Calculated properties

| crystal | symmetry | case | theory | remark | result |
|---|---|---|---|---|---|
| Al1 As1 S1 Zn1 | R3m, no. 160 | (112̄0) facet, 9.8 Å film | N12 | - | ionisation energy 5.29 eV |
| Cu1 Pd2 Ta1 | P4/mmm, no. 123 | (110) facet, 4.0 Å film | rMS-RPBEl | doubtful: it includes the strain energy of another functional's geometry | surface energy 1.98 J/m^2 |
| Ta4Al2CN | P-3m1 | O substituting for N, 1 in 4 | WC | - | density of states N(E) averaged over approximately E_F ± 0.4 eV 0.356 states/eV per atom |
| F5 O1 Ti2 | Imm2, no. 44 | sulfur on the oxygen site, 1 in 4 | PBEsol | - | cell parameter a 5.492 Å; unit cell dimension b 7.839 Å; lattice constant c 5.492 Å; doped-site bond distance d_avg, averaged over the 2 nearest neighbours 2.158 Å; atomic volume change ΔΩ/Ω_0 3.383 % |
| Y12In3Al | P4/mmm | Zn substituting for In (site 2 of 2), 1 in 6 | PBEsol | - | substitution energy 1.16 eV |
| ordered Ta₀.₆Nb₀.₄N | P6̄m2, no. 187 | neutral niobium vacancy, 40-atom cell | r2SCAN | - | density of states N(E) averaged over approximately E_F ± 0.4 eV 0.192 states/eV per atom |
| As2 Se3 Si1 Y6 | C2/m, no. 12 | neutral arsenic vacancy, 36-atom cell | r2SCAN | - | mean radial displacement of the defect's first coordination shell (positive outward) 0.051 Å; maximum atomic displacement in the host lattice 0.069 Å |
| Ir5 Ta1 | Cmmm, no. 65 | (100) facet, 5.8 Å film | BLYP | - | theoretical energy band gap 0.00 eV |